First-principles data

crystal; case; functional; remark; result
C_i near SiO2/4H-SiC on the polar (0001) and (0001̄) faces (model 3); 3.6 Å into the 4H-SiC from interface 2, the C face, (000-1), of 4H-SiC against SiO2, bonded to 1 C + 3 Si at charge +2, bonded to 1 C + 3 Si at charge -2; HSE06; "one site in one model; includes a wider rearrangement of the stack; not converged with the cell's size; its depth differs with its charge; this method missed its lab check"; effective correlation energy U_eff at charge state -1 0.84 eV
an O vacancy near the interface of amorphous La2O3 on amorphous HfO2; 1.5 Å into the amorphous La2O3 from interface 2, at a site bonded to 1 Hf + 2 La; HSE06; "one site in one model; a lower structure may be missing; this method missed its lab check"; effective correlation energy U_eff at charge state +1 0.21 eV
indium on the hafnium site near the interface of a-HfO2 on a-In3GaZn2O8; layer: amorphous HfO2, distance from interface 2: 0.7 Å, bonded atoms: 8 O; TASK; "one site in one model; includes a wider rearrangement of the stack; involves a charge at which the stack's own anions bond to each other; the same calculation in HSE06 missed its lab check"; effective correlation energy U_eff at charge state 0 -0.27 eV
an In vacancy near the interface of pseudomorphic In0.5Ga0.5As on InP(001); 5.1 Å into the In0.5Ga0.5As from interface 1, at a site bonded to 4 As; TASK; "one site in one model; the defect moves or rebonds away from this site; not converged with the cell's size; the same calculation in HSE06 missed its lab check"; "effective correlation energy U_eff at charge state +2 -0.52 eV; effective correlation energy U_eff at charge state +1 1.14 eV; effective correlation energy U_eff at charge state 0 -0.88 eV"
a W vacancy near the interface of h-BN on monolayer WSe2; 3.2 Å into the monolayer WSe2 from interface 2, at a site bonded to 6 Se; r²SCAN+rVV10; "one site in one model; includes a wider rearrangement of the stack; not converged with the cell's size; the same calculation in HSE06 missed its lab check"; effective correlation energy U_eff at charge state +1 0.49 eV
interstitial H near the Si3N4/Si(111) interface; 2.4 Å into Si, measured from interface 1, 1 Si bonds (q = +1), 1 Si bonds (q = -1); HSE06; "one site in one model; this method missed its lab check"; effective correlation energy U_eff at charge state 0 -0.75 eV
extra oxygen atom in an interstitial position near the Al2O3/SiC(0001) boundary (4H polytype); depth 5.2 Å in the amorphous Al2O3 from interface 2 with the C-face (000-1) 4H-SiC, bonds to 2 Al when charged 0, to 3 Al when charged -2; HISS; "one site in one model; the defect moves or rebonds away from this site; its depth differs with its charge; the same calculation in HSE06 missed its lab check"; effective correlation energy U_eff at charge state -1 -1.86 eV
In on Hf's site near the interface of amorphous HfO2 on amorphous InGaZn4O7; 6.0 Å into the amorphous HfO2 from interface 2, at a site bonded to 6 O; TASK; "one site in one model; involves a charge at which the stack's own anions bond to each other; the same calculation in HSE06 missed its lab check"; effective correlation energy U_eff at charge state 0 -0.61 eV
interstitial H near the SiO2/Si(111) interface; 0.8 Å into Si, measured from interface 1, 2 Si bonds (q = +1), 1 Si bonds (q = -1); HISS; "one site in one model; its depth differs with its charge; the same calculation in HSE06 missed its lab check"; effective correlation energy U_eff at charge state 0 -0.15 eV
self-trapped holes (a peroxide at charge +2) in amorphous In-Ga-Zn oxide (In:Ga:Zn = 2:3:1); VBM-site average; HSE06 (relaxed in HSE06); "a learned potential made the glass; not checked against measurements, and a related check on crystals missed"; correlation energy U including structural relaxation -0.82 eV
an N vacancy near the interface of Si3N4 on the polar faces of GaN; 3.7 Å into the amorphous Si3N4 from interface 2, the N face, (000-1), of GaN against Si3N4, at a site bonded to 3 Si; HISS; "one site in one model; includes a wider rearrangement of the stack; the carrier is trapped on other atoms nearby; not converged with the cell's size; the same calculation in HSE06 missed its lab check"; "effective correlation energy U_eff at charge state +1 -0.76 eV; effective correlation energy U_eff at charge state 0 0.99 eV"
H atom in an interstitial position near the boundary between orthorhombic Hf0.5Zr0.5O2(100) and amorphous Al2O3; on the a-Al2O3 side, 3.5 Å from interface 1, bonds: 1 O at charge +1, 2 Al at charge -1; HISS; "one site in one model; its depth differs with its charge; the same calculation in HSE06 missed its lab check"; effective correlation energy U_eff at charge state 0 -3.39 eV